DFT results

formula; symmetry; system; functional; remark; result; experimental value
In3AlP2Sb2; P-4m2; -; MACE-MPA-0 (machine-learned potential); -; lowest optical phonon at the zone centre (negative if imaginary) 38.88 cm⁻¹; -
TaLaMg2O6; R-3, No. 148; under uniaxial strain of +3% in the [11-20] direction; r²SCAN; -; "energy relative to the unstrained cell 7.723 meV/atom; uniaxial stress, positive in tension 6.643 GPa"; -
Ni2BaSi; Pmmn, No. 59; -; MACE-MPA-0 (machine-learned potential); without LO-TO splitting; highest zone-center phonon frequency 358 cm-1; -
GaMo4GeC2; P-6m2, No. 187; -; r²SCAN; -; density of states within about 0.2 eV of the Fermi level 0.503 states/eV per atom; -
MoCuSe4; P1, No. 1; P1 ordering, 67% unlike pairs; PBEsol; -; "density 6.790 g/cm³; mean distance to the nearest neighbour 2.436 Å; lattice constant a 8.103 Å; lattice constant b 8.279 Å; lattice constant c 8.648 Å"; -
AlCoIrMn; P4/nmm, No. 129; -; HSE06; -; "density of states within about 0.2 eV of the Fermi level 0.401 states/eV per atom; spin polarisation near the Fermi level -27.38 %; largest spin moment on one atom 3.801 μB"; -
GaFeCr2N; P4/mmm, No. 123; +2.4% (001) biaxial strain, out-of-plane dimension fixed; LDA; -; "density of states within about 0.2 eV of the Fermi level 0.923 states/eV per atom; spin polarisation near the Fermi level -4.76 %; largest spin moment on one atom 1.061 μB; magnetocrystalline anisotropy (positive for an easy axis) -0.002 meV/atom; magnetocrystalline anisotropy per volume (positive for an easy axis) -0.027 MJ/m³; orbital moment of the most magnetic element 0.066 μB"; -
TlNaBr2Cl2; Cm, No. 8; -; HSE06+D3; -; volume 29.1 Å³/atom; -
HfO2; P42/nmc; +1.6% uniaxial strain along [110]; AK13; -; calculated smallest direct gap 5.379 eV; unstrained HfO2 (phase not stated): smallest direct gap = 5.9 eV
Co5RuCu; I4mm; -; SevenNet-0 (machine-learned potential); -; formation energy 0.11 eV/atom; -
rhombohedral bismuth; R-3m, No. 166; under uniaxial strain of +1.5% in the [11-20] direction; WC; doubtful: the k-mesh, or the interpolation on it, may be too coarse; density of states within about 0.2 eV of the Fermi level 0.123 states/eV per atom; -
Cu2CeLaGe2; P-6m2, No. 187; -; HSE12s; -; net magnetic moment 0.17 μB/atom; -